{"compound": "hydroxylated α-cristobalite SiO2(101) (single silanols, 4.9 OH/nm²)", "system": "C atom (in C4H10Al; bonded to 2 H, C and Al; C-C 1.54 Å, C-Al 1.97 Å) of the adsorbed product of the step O-H* + AlEt3 → O-AlEt2* + C2H6, adsorption density 0.61 nm⁻²", "method": "HSE06 ΔSCF on r2SCAN+rVV10 geometries", "remark": "its lab check passed, but had no case like this; the product may have lower forms", "C 1s core ionization energy (relative to the vacuum level of the surface with no adsorbate, calibrated using one experimental peak) [eV]": 289.01}
{"compound": "(0001) face of beta-Si3N4 bearing 6.0 OH and 6.0 NH species per square nanometre", "system": "C atom (in C8H25HfN4; bonded to 3 H and N; C-N 1.48 Å; one of 2 alike) of reacted Hf(NMe2)4 (turned into C8H25HfN4 (with H from the slab, on O)), adsorption density 0.67 nm⁻²", "method": "HSE06 ΔSCF on r2SCAN+rVV10 geometries", "remark": "its lab check passed, but had no case like this; the surface is metastable, as it has a lower form; other products may be lower", "C 1s core ionization energy (relative to the vacuum level of the surface with no adsorbate, calibrated using one experimental peak) [eV]": 291.47}
{"compound": "bare AlN(10-10) surface", "system": "C atom (in C2H6Al; bonded to 3 H and Al) of reacted AlMe3 (split into C2H6Al (on Al and N) and CH3 (on Al)), adsorption density 1.08 nm⁻²", "method": "PBEsol ΔSCF on r2SCAN+rVV10 geometries", "remark": "its lab check passed, but had no case like this; other products may be lower", "C 1s core ionization energy (relative to the vacuum level of the surface with no adsorbate, calibrated using one experimental peak) [eV]": 288.74}
{"compound": "bare TiN(100) surface", "system": "C atom (bonded to 3 H and N; one of 8 alike) of intact adsorbed Hf(NMe2)4, adsorption density 0.86 nm⁻²", "method": "PBEsol ΔSCF on r2SCAN+rVV10 geometries", "remark": "its lab check passed, but had no case like this; the hole is probably overscreened in this small cell", "C 1s BE (vs. EF, one-point calibration to experiment) [eV]": 286.44}
{"compound": "bare Rh(111)", "system": "C atom (in CO; bonded to O, and to 3 Rh of the surface; one of 2 alike) of reacted dicobalt hexacarbonyl tert-butylacetylene (split into C10H10Co2O4 (on Rh) and 2 × CO (on Rh)), coverage 1.01 per nm²", "method": "PBEsol ΔSCF on r2SCAN+rVV10 geometries", "remark": "its lab check passed, but had no case like this; other products may be lower", "C 1s BE (vs. EF, one-point calibration to experiment) [eV]": 285.40}
{"compound": "bare Ru(0001)", "system": "C atom (in C8H10ORu; bonded to 3 H and C) of reacted RuCpEt(CO)2 (split into C8H10ORu (on Ru) and CO (on Ru)), coverage 0.99 per nm²", "method": "RPBE ΔSCF on r2SCAN+rVV10 geometries", "remark": "its lab check passed, but had no case like this; other products may be lower", "C 1s BE (vs. EF, one-point calibration to experiment) [eV]": 284.43}
{"compound": "bare NiAl(110) surface", "system": "C atom (in CO; bonded to O, and to Ni of the surface) of reacted Ni(CO)4 (split into C3NiO3 (on Al and Ni) and CO (on Ni)), adsorption density 1.08 nm⁻²", "method": "PBEsol ΔSCF on r2SCAN+rVV10 geometries", "remark": "its lab check passed, but had no case like this; other products may be lower", "C 1s BE (vs. EF, one-point calibration to experiment) [eV]": 286.22}
{"compound": "gaseous triisopropoxyborane (B(OiPr)3)", "system": "C atom (bonded to H, O and 2 C; one of 3 alike), molecule in vacuo", "method": "r2SCAN ΔSCF on r2SCAN+rVV10 geometries", "binding energy Eb of the carbon 1s level with respect to the vacuum level on a scale anchored to one measured peak [eV]": 291.91, "carbon 1s core-electron binding energy shift (ΔCEBE) from C bonded to 4 H in gaseous CH4 [eV]": 1.07, "initial-state C 1s chemical shift referenced to C bonded to 4 H atoms in the free CH4 molecule [eV]": 1.98, "screening contribution to the C 1s binding energy shift with respect to C bound to 4 H atoms in gaseous CH4 [eV]": -0.91}